Calculated properties

Crystal & Space group & Method & Result \\
\hline
Eu$_{4}$Sb$_{2}$O & I4/mmm & r2SCAN+rVV10 & reflectance (450 nm) 35 %; reflectance (550 nm) 29 %; reflectance (633 nm) 27 %; reflectance (650 nm) 27 % \\
Ta-V-Ir compound Ta$_{5}$VIr$_{2}$ & P-4m2 & r²SCAN & permittivity at 633 nm (ε1) 3.3; permittivity at 633 nm (ε2) 40 \\
lithium praseodymium germanide (LiPrGe) & P-62m & r²SCAN & volume 23 Å³ per atom \\
Hg$_{3}$S$_{2}$F$_{2}$ & I2$_{1}$3 & r²SCAN & mean electron effective mass 0.35 electron masses \\
Sr2Au4Zn2Ga & I4/mmm & r²SCAN & electrons per atom (filled shells, Au 5d) 9.8; band centre from the Fermi level (filled shells, Au 5d) -4.78 eV; electrons per atom (filled shells, Zn 3d) 10; band centre from the Fermi level (filled shells, Zn 3d) -7.54 eV; electrons per atom (filled shells, Ga 4s) 1.5; band centre from the Fermi level (filled shells, Ga 4s) -6.58 eV \\
Sr-Sc-Ni compound SrSc$_{2}$Ni$_{3}$ & P4/mmm & r²SCAN & permittivity at 633 nm (ε1) -2.9; permittivity at 633 nm (ε2) 9.9 \\
CsScF4 & Cmcm, orthorhombic & HSE & calculated least direct gap 8.55 eV; calculated band gap with spin-orbit coupling 8.40 eV \\
GaCr4S8 & F-43m & r²SCAN & absorption of a small sphere in water (400 to 700 nm) 7.6 μm²/μm³; absorption of a small sphere in water (700 to 1350 nm) 2.3 μm²/μm³ \\